r2SCAN predicts that cubic Lu4NiGa12 [Im-3m] has an average net Bader charge per Lu atom of 1.49 e, an average net Bader charge per Ni atom of -0.50 e and an average net Bader charge per Ga atom of -0.45 e.